First-principles data

According to BEEF-vdW on rescaled rev-vdW-DF2 geometries, O at a subsurface interstitial site of the C54-phase TiSi2(131) surface terminated by both Si and Ti (axes a < b < c, the most weakly bound atom of an adsorbed layer of 9.5 O atoms/nm² (7 per cell), with the others left on the surface, most stable site up to 2.15 Å deep) (remark: the same calculation in rev-vdW-DF2 missed its lab check on pure metals) has an energy with respect to surface-adsorbed O of 0.36 eV.